First-principles data

formula	case	method	remark	result
Si(001)-2×1 without spectator adsorbates	band of the Ge-H stretch of GeH bonded to Ge and two Si (one mode per cell) at the reacting site before the step Cl* + H* → HCl(g) (at the two atoms of one dimer (Ge-Cl and Ge-H)), cell area 2.4 nm²	GGA-PBEsol	not checked against measurements; rough, from few k-points	IR band intensity per simulation cell (sum over both field directions parallel to the surface) 45 km/mol
α-cristobalite SiO2(101) slab bearing 4.9 single silanols (≡Si-OH) per square nanometer of surface	band of the bend of OH bonded to Ga and Si (one mode per cell) at the reacting site after the step O-H* + GaMe3 → O-GaMe2* + CH4, cell area 1.6 nm²	GGA-PBEsol	not checked against measurements; the product may have lower forms	IR intensity per cell from the dynamic dipole normal to the surface 60 km/mol